crystal  case  method  remark  result
formation of SnCl and SiH3Cl from SnCl2 and SiH3 via gas-phase abstraction  -  transition-state theory with Eckart tunneling on PBE0-D3(BJ)//ωB97X-D3(BJ)  overstated, as the saddle lies below the reactants  decadic logarithm of the reaction rate constant in cm³ per molecule per second at 100 °C in the high-pressure limit -9.4; decadic logarithm of the reaction rate constant in cm³ per molecule per second at 200 °C in the high-pressure limit -9.5; decadic logarithm of the reaction rate constant in cm³ per molecule per second at 300 °C in the high-pressure limit -10.0; decadic logarithm of the reaction rate constant in cm³ per molecule per second at 400 °C in the high-pressure limit -10.4
amorphous In-Ga oxide (In:Ga = 1:1)  Ga atom (bonded to 5 O at 1.85 to 2.34 Å), defect-free, quenched sample 2  r²SCAN with semicore states  such values missed their lab check; a learned potential made the glass  quadrupole interaction constant C_Q of the ⁷¹Ga nucleus 14.1 MHz
α-cristobalite SiO2(101) with 4.9 Q³ silanols/nm²  Hf atom (in Cl2HHf; bonded to H and 2 Cl, and to 2 O of the surface) of the adsorbed product of the step O-HfCl3* + H2 → O-HfHCl2* + HCl (earlier: HfCl4 binds at O-H and loses Cl as HCl), 0.61 nm⁻² coverage  r²SCAN ΔSCF on r²SCAN+rVV10 geometries  its lab check passed, but had no case like this; its calibration, in a metal, may not carry over; the product may have lower forms; less sure for a transition metal in a compound  binding energy E_b of the hafnium 4f7/2 level with respect to the vacuum level of the surface without adsorbates (calibrated to one measured line) 22.78 eV
amorphous oxide with a metal composition of In:Ga:Zn = 4:2:3  In atom (with a share of the trapped electrons; neighbours O at 2.05, 2.18, 2.25, 2.29 and 2.35 Å; nearest metal In at 2.99 Å; 1.94 Å from the defect) at an O vacancy (charge 0; the missing O was bonded to 3 In and 1 Zn; nearest metals In at 1.9 Å, In at 2.2 Å, Zn at 2.3 Å, In at 2.3 Å and Zn at 3.2 Å)  LAK on r²SCAN geometries  such values missed their lab check, which had only other elements; a learned potential made the glass; it may ionize in a larger cell  ¹¹⁵In nuclear quadrupole coupling constant (C_Q) -225 MHz; electric field gradient asymmetry parameter 0.70